Computed values

At the transition-state theory on optB88-vdW//r2SCAN+rVV10 level, the reaction Ru(tmm)(CO)3 → Ru(tmm)(CO)2* + CO* (Ru(tmm)(CO)3 = tricarbonyl(trimethylenemethane)ruthenium) at a full inhibitor layer of p-toluidine (bound by toluidine → C7H8N* + ½ H2; 5.6 per nm²), less one molecule per cell, on pristine TiN(100) (1.78 nm² periodic slab, gas held at 10 Pa) (remark: not checked against measurements; from a constrained structure, not a true saddle; its electronic state is in doubt; the final products' energy is unknown; with estimated vibrations) shows a log10 of the net rate per site in s⁻¹, ignoring competing reactions (150 °C) of -54.8, a log10 of the net rate per site in s⁻¹, ignoring competing reactions (250 °C) of -44.8 and a log10 of the net rate per site in s⁻¹, ignoring competing reactions (350 °C) of -38.0.

According to r2SCAN+rVV10, the reaction O-H* + HfCl4 → O-HfCl3* + HCl at a full inhibitor layer of (dimethylamino)trimethylsilane (bound by SiMe3(NMe2) → SiC3H9* + C2H6N*; 0.7 per nm²) on dried a-SiO₂ with strained, exposed Si sites and 1.4 free OH/nm² (supercell area of 1.45 nm²) (remark: one patch of a glass that a learned potential made; the slab has a lower form) has a reacting H-Cl distance at the transition state of 1.43 Å, a reacting Hf-O distance at the transition state of 2.04 Å, a reacting O-H distance at the transition state of 1.40 Å and a reacting Hf-Cl distance at the transition state of 2.70 Å.

At the HSE06-D3(BJ)//r2SCAN+rVV10 level, the reaction Ru(tmm)(CO)3 → Ru(tmm)(CO)2* + CO (Ru(tmm)(CO)3 = tricarbonyl(trimethylenemethane)ruthenium) at a full inhibitor layer of butanethiol (bound by BuSH + F* → C4H9S* + HF; 4.2 per nm²), less one molecule per cell, on non-crystalline HfO₂ with an areal fluorine density of 6.7 atoms nm⁻² (supercell area of 1.19 nm²) (remark: not checked against measurements; one patch of a glass that a learned potential made; the slab has a lower form) shows a transition-state energy (relative to the separated reactants) of 1.11 eV, an activation barrier (from the adsorbed state) of 1.88 eV, a shift of the transition-state energy by the inhibitor (inhibited less uninhibited surface, each at its best site) of 0.33 eV, a reaction energy (from the separated reactants to the adsorbed products) of 0.92 eV and a reaction energy (from the separated reactants to the separated products) of 0.94 eV.

At the transition-state theory on r2SCAN+rVV10 level, the reaction Hf(NMe2)4 → C8H23HfN4* + H* (by C-H scission, on the surface's metal atoms; Hf(NMe2)4 = tetrakis(dimethylamido)hafnium) at a full inhibitor layer of aniline (bound by aniline → C6H6N* + ½ H2; 3.5 per nm²) on (110) face of tungsten with a half monolayer of atomic oxygen adsorbed in threefold hollow positions (2×1 periodicity) (1.70 nm² periodic slab, gas held at 10 Pa) (remark: not checked against measurements; a product has no bond to the surface, and might desorb; assumes that the H is carried off; with estimated vibrations) shows a log10 of the net rate per site in s⁻¹, ignoring competing reactions (150 °C) of -20.9, a log10 of the net rate per site in s⁻¹, ignoring competing reactions (250 °C) of -18.3 and a log10 of the net rate per site in s⁻¹, ignoring competing reactions (350 °C) of -16.5.